Simulation summary

With r²SCAN, we obtain for Sr$_{3}$Li$_{2}$GeSe$_{2}$ [P$\bar{3}$m1] a magnetization M of 0.00 μB/atom.

With r²SCAN, we obtain for PuNi3-type Ir$_{3}$Y a volume per atom of 17.5 Å^3/atom.

With HSE06, we obtain for CsIr(SO4)2 [C2/m] a ΔH$_{f}$ of -1.38 eV/atom.

With HSE06, we obtain for SnIn$_{2}$O$_{5}$ [Cmcm] a magnetization M of 0.00 μB/atom.

With r2SCAN+U, we obtain for MoCu$_{2}$O$_{4}$ [R$\bar{3}$] a magnetization M of 0.00 μB/atom.

Calculations on AlBeTi$_{35}$Hf$_{11}$ [Pm] with r²SCAN yield a theoretical density of 6.96 g/cm^3, a formation energy with respect to competing phases of 67 meV per atom, an atomization energy per atom of 5.00 eV/atom and a DOS at the Fermi level of 0.90 per eV per atom.

Calculations on Ir$_{3}$Ca$_{5}$O$_{12}$ [P$\bar{6}$2m] with r²SCAN (remark: the magnetic order is undecided) yield a magnetization M of 0.08 μB/atom.

Calculations on Fe$_{4}$B (102) [P$\bar{4}$2$_{1}$c] with r²SCAN yield a surface energy γ of 2.36 J/m^2.

Calculations on Zn$_{3}$CaAs$_{3}$ [P6$_{3}$/mmc] with r²SCAN yield a ΔH$_{f}$ of -0.54 eV/atom.

Calculations on TaHfTe [P4/nmm] with r2SCAN+rVV10 yield a ΔH$_{f}$ of -0.52 eV/atom.

With HSE06, we obtain for Hf2TiO6 [P21/c] a calculated direct band gap of 4.91 eV.

With r²SCAN, we obtain for Ti$_{11}$NiO$_{24}$ [Pmmm] a theoretical density of 4.36 g/cm^3, a formation energy with respect to competing phases of 34 meV per atom and an atomization energy per atom of 6.54 eV/atom.